Simulation summary

HSE06 hybrid DFT gives cubic Bi8Ni7FeY8 (F-43m) a calculated energy gap of 0.00 eV.
r2SCAN+rVV10 gives monoclinic In4MnZnS8 (Cm) a volume per atom of 23.1 Å³ per atom.
r2SCAN meta-GGA predicts that a dilute Nb solute in monoclinic Zr8C3N4 (C2/m) has a dilute heat of solution of Nb of 0.56 eV, a Nb dissolution enthalpy under solute-saturated conditions of 0.56 eV and a volume change per Nb solute atom of -3.7 Å³.
r2SCAN meta-GGA predicts that trigonal Au3Sc2Li (P-3m1) has a total magnetic moment per atom of 0.00 μ_B/atom.
r2SCAN meta-GGA predicts that orthorhombic Cu2Pt3Ti (Cmmm) has an RMS Fermi velocity vF,rms of 5.27 10⁵ m/s, a plasma frequency along the a axis of 4.76 eV, an ωp (E ∥ b) of 4.02 eV and a plasma frequency along the c axis of 4.74 eV.
r2SCAN, quasi-harmonic to first order predicts that corundum-type Nb2Mg4O9 has an αV/3 at room temperature (r2SCAN) of 8.5 ppm/K, an average linear thermal expansion coefficient from 300 to 1000 K calculated with r2SCAN of 10.3 ppm/K, a r2SCAN Grüneisen parameter γ at room temperature of 1.39 and a (∂P/∂T)_V at room temperature (r2SCAN) of 3.94 MPa/K.
a fit to the RPA's screening (on r2SCAN's bands) gives hafnon (HfSiO4) an inverse screening length of 1.48 Å⁻¹.
r2SCAN+U predicts that the (10-2) face of triclinic VNiBiO5 (P-1) has a specific surface energy of 0.67 J/m^2.